{"formula": "K2CaPuO6", "sg": "Fm-3m", "xc": "r2SCAN", "average volume per atom [Å^3/atom]": 15.5}
{"formula": "MgZn", "sg": "Pm-3m, no. 221", "xc": "r2SCAN", "L* value": 92, "CIELAB a*": 9, "color parameter b*": 1, "C*_ab": 10}
{"formula": "As4Pd7Y3", "sg": "C2/m, no. 12", "xc": "r2SCAN", "unscreened Drude plasma energy [eV]": 2.58, "lowest bare plasma energy over all polarisations [eV]": 2.12, "lowest plasmon energy [eV]": 14.27, "absorptance averaged over the solar spectrum in the opaque limit [%]": 50, "T_lum (film thickness 10 nm) [%]": 30, "width of the hyperbolic frequency range [eV]": 0.00}
{"formula": "CHf4N", "sg": "Imma, no. 74", "xc": "r2SCAN", "unscreened Drude plasma energy [eV]": 3.11, "lowest bare plasma energy over all polarisations [eV]": 3.03, "lowest plasmon energy [eV]": 17.97, "absorptance averaged over the solar spectrum in the opaque limit [%]": 46, "T_lum (film thickness 10 nm) [%]": 28, "width of the hyperbolic frequency range [eV]": 0.00}
{"formula": "GeLaPdSi", "sg": "Cmcm, no. 63", "xc": "r2SCAN", "number of electrons in occupied 5d states per La atom": 2.2, "band center ε_5d − E_F of occupied La states [eV]": -2.52, "number of electrons in occupied 4f states per La atom": 0.2, "band center ε_4f − E_F of occupied La states [eV]": -1.77, "number of electrons in occupied 4d states per Pd atom": 9.2, "band center ε_4d − E_F of occupied Pd states [eV]": -4.24}
{"formula": "C8H14O12Sr2", "sg": "P21/c, no. 14", "xc": "r2SCAN+rVV10", "Pugh's ratio B/G": 2.39, "longitudinal sound velocity v_L [km/s]": 5.21, "transverse elastic wave velocity v_t [km/s]": 2.70, "average speed of sound [km/s]": 3.02, "θ_D [K]": 427, "κ_min [W/m-K]": 1.3}
{"formula": "Cu2SbSc2", "sg": "P4/mbm, no. 127", "xc": "r2SCAN", "formation enthalpy [eV/atom]": -0.52}
{"formula": "C17H17N3O4", "sg": "P1, no. 1", "xc": "HSE06", "calculated lowest direct bandgap [eV]": 3.85, "calculated electronic band gap E_g with SOC included [eV]": 3.78}